DFT results

crystal; space group; method; energy of mixing ΔE_mix (reference states: Ca2ZnCdP2 and Ca2ZnCdAs2, both in space group P2/m) [meV per atom]
monoclinic Ca4Zn2Cd2AsP3; Pm; GGA-PBEsol; 0.444